beta-silicon nitride (P6₃/m), point defect Liᵢ, +1 charge state, 1 × 10²⁰ defects per cm³, excluding scattering by free carriers, isotropic average by HSE06 (partly with r2SCAN force constants) + T-matrix and Boltzmann transport (remark: the same calculation in r2SCAN missed its lab check on dopants that give free carriers; the defect's scattering is probably a little low; this method makes the pure crystal's conductivity far too high; rough, as an atom is too loosely held to be harmonic) → defect-induced thermal resistivity at room temperature 0.82 m K/kW